crystal	symmetry	system	functional	remark	result
In-Ga-O in the amorphous phase (In:Ga at. ratio 3:1)	-	metal with a share of the trapped electrons at an O vacancy holding one H (charge -1; with two electrons trapped on metals)	r2SCAN	such values missed their lab check, which had only other elements; a learned potential made the glass; most sites may ionize in a larger cell; some sites aren't minima in HSE06; some sites include a lasting rearrangement of the glass; most sites are probably less stable than at charge +1	mean magnitude of the ¹¹⁵In quadrupolar coupling constant C_Q over the 6 sites coordinated by 5 O 145 MHz
the aqueous equilibrium [Ta(C2O4)(OH)4]⁻ ⇌ [TaO(C2O4)(OH)3]²⁻ + H⁺	-	ligand, in any protonation state: oxalate	ωB97M-V/C-PCM//B3LYP-D4 with no outer waters and a literature proton hydration energy	the same calculation in ωB97M-V/SMD missed its lab check	negative base-10 logarithm of the acid dissociation constant at 25 °C 8.4
zinc-blende ZnS	F-43m	vacancy-Al pair (Va_Zn–Al_Zn), most stable configuration on the diffusion path	HSE06	not checked against measurements	minimum principal component of the elastic dipole tensor, charge state -1, Fermi level at the valence band maximum (positive for expansion) -4.3 eV; middle eigenvalue of the elastic dipole tensor, charge state -1, E_F at the valence band maximum (positive for lattice expansion) -4.1 eV; highest elastic dipole principal value for the defect with charge -1, Fermi level at the top of the valence band (expansion positive) -3.5 eV
amorphous Ga2O3	-	Ga atom (bonded to 4 O; 3.89 Å from the defect) at an O vacancy holding one H (charge +1; as H on metal; the missing O was bonded to 3 Ga; nearest metals Ga at 1.9 Å, Ga at 2.2 Å, Ga at 2.6 Å, Ga at 2.7 Å and Ga at 2.9 Å)	r2SCAN	such values missed their lab check; a learned potential made the glass	⁷¹Ga quadrupolar coupling constant C_Q 21.0 MHz; EFG asymmetry parameter η 0.44
clean GaP(110)	-	reaction N (adatom) + P (top layer) → N (top layer) + P (adatom) (incorporation of an adatom), 1.25 nm² cell	r²SCAN+rVV10	-	mean adatom–host bond distance for nitrogen 1.73 Å
α-quartz silicon(IV) oxide	-	Li-Zr pair (Li_i–Zr_Si), μ_tot(q = 0) = 1 μB, μ_tot(q = -1) = 0 μB	DD-r²SCAN	a lower electronic state was found; one vibration describes it poorly; such barriers missed their lab check, and real ones can be far lower	classical thermal barrier for electron capture from the 1D configuration-coordinate model, starting charge state 0 0.13 eV; Marcus-theory energy barrier to electron capture, initial charge 0 0.11 eV; Marcus barrier height for hole trapping at the defect with charge -1 2.01 eV
gaseous SiCl2(NEt2)	-	name: dichloro(diethylamido)silicon	G0W0@ωB97X-D3(BJ)//ωB97X-D3(BJ)	not checked against measurements	BE of occupied level 7 (levels counted from the highest, degeneracies grouped) 12.5 eV; BE of occupied level 8 (levels counted from the highest, degeneracies grouped) 12.8 eV; BE of occupied level 9 (levels counted from the highest, degeneracies grouped) 12.8 eV; BE of occupied level 10 (levels counted from the highest, degeneracies grouped) 13.0 eV; BE of occupied level 11 (levels counted from the highest, degeneracies grouped) 13.4 eV; BE of occupied level 12 (levels counted from the highest, degeneracies grouped) 13.4 eV
TS2 of ClO⁻-mediated oxidation of the Ge-Si bond in the Ge(OH)3-SiH3 cluster (SiGe model) in aqueous solution	-	3 further explicit waters, etchant at 1 mol/L, multistep oxidation; at this point: Ge-O forms, Ge-Si breaks and O-Cl breaks	ωB97M-V/SMD//B3LYP-D4	-	Ge–Si(leaving group) Wiberg bond index 0.86; IAO charge on the central Ge atom 1.28 e; IAO atomic charge on the departing Si atom 0.49 e; Wiberg bond order of the Ge–O bond being formed 0.08
clean diamond(100)-(2×1) surface with symmetric dimers	-	C atom (bonded to 2 O and C, and to C of the surface) of intact adsorbed acetic acid, areal coverage of 0.99 per square nanometer	r²SCAN ΔSCF on r²SCAN+rVV10 geometries	a lower magnetic state wasn't used; at best metastable, as a reacted form is lower	C 1s core-level binding energy (CLBE, from the surface's pre-adsorption vacuum level, aligned to one measured peak) 293.02 eV; E_B(C 1s) − E_B(substrate C 1s) 2.06 eV; C 1s XPS shift due to initial-state effects, measured from the substrate's own peak 1.43 eV; final-state relaxation term in BE(C 1s) − BE(substrate C 1s) 0.63 eV
the reaction H2O* → OH* + H* on Mo(321) precovered with 2.4 (Cp) per nm²	-	1.67 nm² cell	r²SCAN+rVV10//rev-vdW-DF2	not checked against measurements; the layer rearranges into a lower form than its reference; the layer has a lower arrangement that the search missed	reaction energy at infinite separation of the adsorbed species -1.87 eV
bare wurtzite ZnO(10-10)	-	Cl atom (in Cl2Si; bonded to Si; one of 2 alike) of the adsorbed product of the step SiCl3* → SiCl2* + Cl* (earlier: Si2Cl6 dissociates at its bond to SiCl3; SiCl3 = trichlorosilyl), coverage 0.75 per nm²	HSE06 ΔSCF on r²SCAN+rVV10 geometries	not checked against measurements; the product may have lower forms	Cl 2p3/2 core-electron binding energy shift (ΔCEBE) relative to Cl bound to Si in an isolated Si2Cl6 molecule -0.89 eV
amorphous Ga-Zn oxide (Ga:Zn = 1:1)	-	O atom (bonded to 2 Ga and 1 Zn; 2.79 Å from the defect) (the higher in coupling of 2 such) at an O vacancy with one H 3.9 Å away (charge -1; as H on metal; the missing O was bonded to 3 Ga; the metals nearest to the vacant site are Ga at 1.3 Å, Ga at 1.5 Å, Zn at 1.8 Å, Zn at 3.2 Å and Zn at 3.3 Å)	r2SCAN	such values missed their lab check; a learned potential made the glass; metals trap two of the electrons	electric quadrupole coupling constant C_Q of the O-17 nucleus 5.23 MHz; EFG asymmetry parameter η 0.56
beta-trisilicon tetranitride	-	H-Mg pair (H_i–Mg_Si), M_tot = 1 μ_B at q = 0, M_tot = 0 μ_B at q = -1, metastable state at q = -1	r2SCAN	such values missed their lab check	effective phonon frequency ħΩ for charge state 0 in the 0/-1 configuration coordinate diagram 57 meV; reorganization energy in charge state -1, from the optimized geometry of charge state 0 0.72 eV; S (q = -1, from the q = 0 geometry) 8.4; effective phonon frequency ħΩ for charge state -1 in the 0/-1 configuration coordinate diagram 75 meV; full width at half maximum of the emission band at 0 K for electron capture at charge 0 0.63 eV
reaction Ni(CH2CHCH2)(Cp)* → Ni(CH2CHCH)(Cp)* + H* on Si-terminated NiSi2(111) precovered with 7.8 Cl per nm²	-	1.15 nm² of surface per periodic cell	r²SCAN+rVV10//rev-vdW-DF2	the same calculation in rev-vdW-DF2 missed its lab check on clean surfaces' barriers; the surface itself rearranges; the layer rearranges into a higher form than its reference, and a lower one may exist	activation energy from the adsorbed reactant 2.25 eV; TS energy vs. gas-phase reactant 1.52 eV
pristine surface of amorphous InGaZnO4	-	N atom (bonded to 2 C and Hf) of intact adsorbed HfCp(NMe2)3, areal coverage of 0.86 per square nanometer	r²SCAN ΔSCF on r²SCAN+rVV10 geometries	not checked against measurements; one small patch, and a learned potential made the glass	N 1s CLS referenced to N bonded to 2 C and Hf in free CpHf(NMe2)3, average of 3 like atoms 0.39 eV; initial-state contribution to the N 1s core-level binding-energy shift relative to N bonded to 2 C and Hf in gaseous HfCp(NMe2)3, averaged over 3 such atoms 1.43 eV; final-state (screening) part of the N 1s shift relative to N bonded to 2 C and Hf in gaseous HfCp(NMe2)3, a mean over 3 such atoms -1.04 eV
elementary step Co(CO)3(NO)* → Co(CO)3* + NO* over the Si termination of CoSi2(111) in the presence of preadsorbed nitrogen (5.4 atoms/nm²)	-	1.12 nm² of surface per periodic cell	RPBE//rev-vdW-DF2	the layer has a lower arrangement that the search missed; the barrier may be too high, as the path starts above the reactants' lowest state; the saddle has no imaginary mode on a rigid slab; the surface itself rearranges; the layer rearranges into a higher form than its reference, and a lower one may exist; may include a further rebuilding of the surface; the layer is metastable	TS energy vs. gas-phase reactant 0.86 eV
iron palladium (FePd)	P4/mmm	(001) facet, CuAu-type (L1₀) slab, thickness 18.6 Å, relaxed (1×1) cell, fracture between layers 1.86 Å apart, Fe termination on one side and Pd on the other, for the topmost Fe atom of the Fe-terminated surface	PBEsol	-	outward relaxation relative to the bulk-terminated position -0.03 Å; magnitude of the lateral shift from the unrelaxed bulk position 0.00 Å; Bader charge 0.25 e; shortest Fe-Pd interatomic distance 2.621 Å; site-resolved magnetic moment 2.96 μ_B
single ruthenium adatom on Ta(110) whose surface layer is a quarter Mg	-	-	r²SCAN+rVV10	the adatom is metastable, as it's lower once it enters or rearranges the surface; the added element's arrangement is assumed	nearest-neighbour distance to Ta at the preferred adsorption site 2.45 Å; vertical adatom height in the most favourable adsorption site, referenced to the clean surface's outermost atom 1.09 Å; Bader charge in the ground-state adsorption site -1.25 e; abs(m_s) of the adatom from Hirshfeld partitioning, lowest-energy adsorption site 0.00 μ_B
AlN(10-10) slab with a single H adsorbed on every top-layer N and a single NH2 on every top-layer Al	-	band of the symmetric N-H stretch of NH2 bonded to Hf (2 modes per cell) at the reacting site before the step N-H* + N-Hf(NH2)3* → (N)2Hf(NH2)2* + NH3 (earlier: HfCl4 binds at N-H and loses Cl as HCl, then NH3 replaces the grafted group's Cl with NH2, releasing HCl (three times)), cell covering 0.9 square nanometres	PBEsol	not checked against measurements; another conformer than in r2SCAN+rVV10; rough, from few k-points	in-plane IR intensity per cell (x + y) 13 km/mol
a-CaMgSi2O6	-	one He atom, at one cell's bottleneck, in a ring of 2 Ca, 1 Mg, 1 Si and 4 O atoms, centred 1.98 Å from the nearest atom of the undisturbed glass, closest contact He to Ca 2.15 Å	rev-vdW-DF2 on r²SCAN+rVV10 geometries	not checked against measurements; a learned potential made the glass	activation energy for permeation, from the gas phase to the top of the easiest path through the glass 0.70 eV; E_a for diffusion (highest transition state on the easiest route through the glass vs. the most stable site) 0.63 eV
In(OH)2(H2O)–PH2 + H3O⁺(aq) (In–P acid hydrolysis, InP cluster model)	-	6 more waters included explicitly, 1 mol dm⁻³ etchant, proceeds by hydrolysis	LC-ωPBE-D3(BJ)/SMD//B3LYP-D4	this method missed its lab check; the metal has fewer neighbors than in many solids, so may react far more easily than its film; the metal may hold too few waters; ωB97M-V's barriers on metals are below measured ones	Gibbs free energy barrier at 25 °C (largest rise from the reactants or any preceding minimum) 65.0 kJ/mol; log10 of the Eyring rate constant per bond (s⁻¹) at 25 °C and 1 M etchant 1.4
a single Mn adatom on monolayer MoTe2	-	unreacted with the surface	HSE06+D3(BJ)//r²SCAN+rVV10	the same calculation in r2SCAN+rVV10 missed its lab check; an atom lies within the surface	energy released on adsorbing a free atom from vacuum (positive if exothermic) 1.79 eV
aqueous cleavage of the Si-O bond of Si(OH)3-OC2H5 (a cluster model of deposited SiO2) by H3PO4	-	associative pathway, 3 additional explicit waters, etchant concentration 1 mol/L	PBE0-D3(BJ)/SMD//B3LYP-D4	this method missed its lab check	Gibbs free energy barrier at 25 °C (largest rise from the reactants or any preceding minimum) 56.4 kJ/mol; log10 of the Eyring rate constant per bond (s⁻¹) at 25 °C and 1 M etchant 2.9
amorphous Ga-Zn oxide (Ga:Zn = 1:2)	-	Ga atom (bonded to 4 O; 3.02 Å from the defect) at interstitial H (charge -1; as a hydroxyl; nearest metals Zn at 2.3 Å, Zn at 2.4 Å, Zn at 2.6 Å, Zn at 2.7 Å and Ga at 3.0 Å)	HSE06 on r²SCAN geometries	such values missed their lab check; a learned potential made the glass; metals trap two of the electrons, and in HSE06 such forms are almost never as stable as charge +1; includes a lasting rearrangement of the glass	⁷¹Ga quadrupolar coupling constant C_Q 21.1 MHz
Ti(CH3)2Cp2 adsorbed on Si/Ti-terminated C54-TiSi2(131) (axes a < b < c)	-	-	rev-vdW-DF2	this method missed its lab check	E_ads (negative if bound) -1.87 eV; formation energy E_f with respect to solid titanium and gaseous CH4 and H2 9.58 eV
CoSi	P213	free-standing 1.35 nm diameter [110] nanowire, 84 atoms per repeat, as Co42Si42	RPBE on rescaled r²SCAN geometries	not checked against measurements	formation energy per atom relative to the parent bulk crystal at 0 K 0.430 eV/atom; excess energy normalized by the nominal surface area at 0 K 2.13 J m⁻²
pristine TiN(100)	-	N atom (in C4H12NSi; bonded to 2 C and Si, and to Ti of the surface) of the adsorbed product of the step SiH2(NEt2)2 → SiH2(NEt2)* + NEt2*, areal coverage of 0.86 per square nanometer	RPBE ΔSCF on r²SCAN+rVV10 geometries	not checked against measurements; the program warned about the relaxation's electronic state; the product may have lower forms; the hole is probably overscreened in this small cell	core-level N 1s binding-energy shift (relative to N bonded to 2 C and Si in gaseous SiH2(NEt2)2, after adding the adsorbate-free surface's work function) -0.91 eV
ferroelectric lithium metaniobate	R3c	substitutional In on the Li site, chemical potentials referenced to the elemental phases	HSE06	not checked against measurements	defect formation energy with E_F halfway between the VBM and CBM 0.52 eV
In-Ga-O in the amorphous phase (In:Ga at. ratio 1:2)	-	O atom (neighbours Ga at 1.84 Å (which has 5 O), Ga at 1.90 Å (5 O), In at 2.12 Å (6 O)), pristine, quenched model 4, 1 eV broadening, energies calibrated against the measured ZnO peak	r²SCAN with a full core hole	such values missed their lab check; a learned potential made the glass	rising-edge energy at 0.25 Mb in the O K-edge absorption spectrum 532.34 eV; normalized first moment of the O K-edge XAS spectrum over 528–548 eV 539.03 eV; photon energy of the 1st of 2 absorption maxima at the oxygen K edge 534.1 eV; O K-edge photoabsorption peak location (no. 2 of 2) 540.5 eV
ordered inverse spinel dizinc stannate	P4_122	Si interstitial defect, chemical potentials referenced to the elemental phases	rev-vdW-DF2 with HSE06 band edges	a lower state may be missing; the guest may have taken a host atom's site; an unsure finite-size correction; not checked against measurements	defect formation energy with E_F halfway between the VBM and CBM -3.68 eV; stable charge state q at midgap E_F 4 e
SrO-terminated (001) surface of tetragonal SrTiO3, bare before adsorbing 9.9 HBr per nm²	-	simulation cell with a 1.21 nm² cross-section parallel to the surface	r²SCAN+rVV10	a lower structure may exist; a rebuilt layer, which a real surface needn't reach	valence band edge of the top half of the slab, referenced to the vacuum level -7.64 eV; LUMO level of the upper half of the slab relative to vacuum -5.43 eV
sodium interstitial in amorphous Hf41Si11N48	-	atom relaxed after insertion at the largest voids, unweighted mean over sites	PBEsol on r²SCAN geometries	the same calculation in r2SCAN missed its lab check; a learned potential made the glass; other atoms move most in some hops; single hops understate the barrier to diffusion	lowest hopping barrier (single jump) 0.97 eV; transition-state solution energy for the easiest hop, relative to bulk sodium 1.34 eV